1. gas-phase dissociation TiCl4(NMe3)⁻ → TiCl3(NMe3)⁻ + Cl: ωB97M-V//ωB97X-D3(BJ) (remark: not checked against measurements; far from the other functionals) dissociation energy at 0 K 4.13 eV
2. single gas-phase pair of neutral S and Cs atoms, state: lowest found, ratio: interaction energy / unscreened nuclear repulsion energy: scalar-relativistic r2SCAN (remark: not checked against measurements) screening function (0.6 Å apart) 0.0439, screening function (0.7 Å apart) 0.0310, screening function (0.8 Å apart) 0.0227, screening function (0.9 Å apart) 0.0173, screening function (1 Å apart) 0.0133, screening function (1.1 Å apart) 0.0101